Simulation summary

[PBEsol ΔSCF on r²SCAN geometries] zinc-blende GaAs (space group F-43m), Be on Ga's site next to S on As's site, charge 0, atom: S with 1 Be at 2.29 Å and 3 Ga at 2.47 Å, part of the defect (remark: such values missed their lab check, which had only other elements; one k-point can split like atoms by about 0.3 eV): S 2p core-level binding energy shift relative to substitutional S on the As site in charge state +1 = -0.26 eV
[PBEsol on rescaled r²SCAN geometries] W2C (space group P-31m), nitrogen trapped by the carbon vacancy, energetically preferred site on the C sublattice (remark: not checked against measurements; the lowest interstitial has a host atom off its site, which may take a high barrier to reach; in the undisturbed crystal it would dissolve less, bind to vacancies more strongly and perhaps move faster; includes the vacancy's move to another kind of site): base-10 logarithm of the number of vacancies per host atom needed to bind half of the nitrogen atoms at 100 °C = -14.9, base-10 logarithm of the number of vacancies per host atom needed to bind half of the nitrogen atoms at 400 °C = -8.1, base-10 logarithm of the number of vacancies per host atom needed to bind half of the nitrogen atoms at 800 °C = -4.9